PdNiIn₂ (space group Fm3̄m, cubic)
functional: HSE06
bulk modulus K: 131 GPa

ZrIrRhIn (space group I4̄m2, tetragonal)
functional: PBEsol
atomic volume: 16.7 A^3/atom

BaSrAl₄O₈ (space group P3̄1m, trigonal)
functional: r2SCAN
ΔEf: -3.33 eV/atom

InGa₅P₃Sb₃ (space group P3m1, trigonal)
functional: PET-MAD-S 1.6 (machine-learned potential)
wavenumber of the lowest-lying optical phonon at the Brillouin zone centre (negative if imaginary): 27.97 cm⁻¹

Sn2HfS3Se3 (space group P3m1)
functional: DD-r2SCANH
calculated band gap: 1.63 eV

Pt4Au (space group C2/m)
functional: r2SCAN+SOC
ΔEf: 0.02 eV/atom

TaNi₂ (space group Fd3̄m, cubic)
functional: HSEsol
calculated band gap: 0.00 eV

Ba₂SrAl₂As₄ (space group C2/m, monoclinic)
functional: PBEsol
remark: doubtful: the gap is so narrow that the bands may be crossed or inverted
calculated direct band gap: 0.161 eV

AgPS (space group Pnma), at 3 GPa
functional: SevenNet-0 (machine-learned potential)
atomic volume: 20.2 A^3/atom

YZnGa (space group P6₃mc, hexagonal)
functional: PBEsol
mean density of states in a window of roughly ±0.2 eV centred on EF: 0.177 states/eV per atom
polycrystalline shear modulus in the Voigt-Reuss-Hill approximation: 65.60 GPa
Hill-averaged Young's modulus: 155.8 GPa
elastic stiffness constant C11: 175.7 GPa
elastic stiffness constant C12: 49.01 GPa
elastic stiffness constant C13: 45.15 GPa

alpha′-gallium(III) sulfide (space group Cc, monoclinic)
functional: M11
calculated band gap: 7.83 eV
observed: band gap = 2.8 eV

LaCO₃F (space group P6̄2m, hexagonal)
functional: SevenNet-0 (machine-learned potential)
atomic volume: 12.7 A^3/atom